formula & space group & case & functional & remark & E$_{f}$ [eV per atom] & experiment \\
\hline
AlB2N2P & P3m1 & - & r2SCAN+SOC & - & -0.7 & - \\
wurtzite cadmium selenide & - & - & DFT (PBE) & - & -0.6 & formation enthalpy -136 kJ/mol (hexagonal) \\
cubic boron nitride & - & - & PBE+D3(BJ) & - & -1.3 & formation enthalpy -266.1 kJ/mol (cubic (c-BN), 298 K) \\
Pb2ZnSe2Te & I4/mmm & - & PET-MAD-S 1.6 (machine-learned potential) & - & -0.5 & - \\
Al$_{2}$InP$_{2}$N & I$\bar{4}$m2 & - & PET-OMAD-S (machine-learned potential) & - & -0.5 & - \\
Zr$_{2}$NbCN$_{2}$ & P3m1 & - & DFT (PBE) & - & -1.3 & - \\
MgSnN2 & R-3m & - & PET-OMat-S (machine-learned potential) & - & -0.3 & - \\
NaNSiO & R3m & - & WC & - & -0.5 & - \\
InOF (indium oxyfluoride) & R$\bar{3}$m & - & DFT (PBE) & - & -1.9 & - \\
W$_{3}$VN$_{4}$ & P$\bar{6}$m2 & - & DFT (PBEsol) & - & -0.6 & - \\
Zr$_{4}$CN$_{3}$ & Pm$\bar{3}$m & - & DFT-LDA & - & -1.9 & - \\
L10 CdPt & - & - & r2SCAN meta-GGA & - & -0.4 & - \\
NbW2CN2 & P-6m2 & - & DFT (PBE) & - & -0.6 & - \\
AgBiS$_{2}$ (silver bismuth sulfide) & R$\bar{3}$m & - & revTPSS & doubtful: it includes the strain energy of another functional's geometry & -0.2 & AgBiS2 (phase not stated): formation enthalpy -118.6 kJ/mol (298 K, EMF) \\
AlRuNi & P3m1 & - & DFT (PBEsol) & - & -0.2 & - \\
Hg4SeTe3 & P-4m2 & - & DFT (PBEsol) & - & -0.2 & - \\
GaAuPdSb & P3m1 & - & DFT (PBE) & - & -0.3 & - \\
NbTiC$_{2}$ & P4/mmm & - & DFT-LDA & - & -0.8 & - \\
ZrWGe2 & P-6m2 & - & r2SCAN+rVV10 & - & 0.0 & - \\
L12 AgPt$_{3}$ & Pm$\bar{3}$m & - & r2SCAN meta-GGA & - & 0.0 & - \\
TaNbC & P3m1 & 1 + 1 superlattice & r2SCAN meta-GGA & - & -0.7 & - \\
BeK$_{4}$As$_{2}$ & R$\bar{3}$m & - & SCAN & doubtful: it includes the strain energy of another functional's geometry & -0.5 & - \\
Zn$_{3}$MgNa$_{4}$As$_{4}$ & I$\bar{4}$2m & - & PET-OMAD-S (machine-learned potential) & - & -0.5 & - \\
Nb$_{2}$WTa & Fm$\bar{3}$m & - & PET-MAD-S 1.6 (machine-learned potential) & - & 0.0 & - \\